sodium mercury manganese chloride (Na₂HgMnCl₆) in R3, nonmagnetic calculation by SCAN (remark: doubtful: it includes the strain energy of another functional's geometry) => energy relative to the FM-initialized state 3145 meV per Mn atom
NbMnAl intermetallic in P6₃/mmc, ferromagnetic (0001) planes stacked antiferromagnetically by MS0 (remark: doubtful: it includes the strain energy of another functional's geometry) => energy relative to the FM-initialized state 570.1 meV per Mn atom
MnLaSiN in P4/nmm, ferromagnetic (001) planes stacked antiferromagnetically by HSE12 (remark: doubtful: it includes the strain energy of another functional's geometry) => energy relative to the FM-initialized state -1.37 meV per Mn atom
Pd₄Mn₂SiGe in Amm2, nonmagnetic calculation by MS-B86bl (remark: doubtful: it includes the strain energy of another functional's geometry) => energy relative to the FM-initialized state 1666 meV per Mn atom
Mn₂BaPSb in I4mm, ferromagnetic (100) planes stacked antiferromagnetically by r²SCAN (remark: doubtful: it includes the strain energy of another functional's geometry) => energy relative to the FM-initialized state -574.2 meV per Mn atom
scandium manganese aluminum germanide (ScMn₆Al₂Ge₄) in P-6m2, ferromagnetic (10-11) planes stacked antiferromagnetically by r²SCAN (remark: doubtful: it includes the strain energy of another functional's geometry) => energy relative to the FM-initialized state 103.0 meV per Mn atom
Hf3Zr2MnGaSb2 in Amm2, spins alternating (100) planes by MS1 (remark: doubtful: it includes the strain energy of another functional's geometry) => energy relative to the FM-initialized state 115.7 meV per Mn atom
MnPd₈ intermetallic in I4/mmm, nonmagnetic calculation by HSE12s (remark: doubtful: it includes the strain energy of another functional's geometry) => energy relative to the FM-initialized state 5439 meV per Mn atom